Compound & Space group & System & Theory & Remark & E_f [eV] \\
\hline
NbAu4Ag & P4/mmm & neutral Ag vacancy, 24-atom cell, from the pure elements & mBEEF & doubtful: it includes the strain energy of another functional's geometry & 0.68 \\